With DFT-HSE06, we obtain for the (C_Ge–Bi_Ge) defect complex in diamond-cubic Ge (at the measured lattice, charge 0, spin 1/2, about C3v symmetry, nucleus: Ge with 4 Ge at 2.45 Å, 10.5 Å from the atom with the most spin, mean of 3 alike) (remark: the isotropic part lacks core polarization) an isotropic component of the germanium-73 hyperfine tensor of -6.51 MHz and a uniaxial part (A∥ − A_iso)/2 of the Ge-73 hyperfine tensor of -0.26 MHz.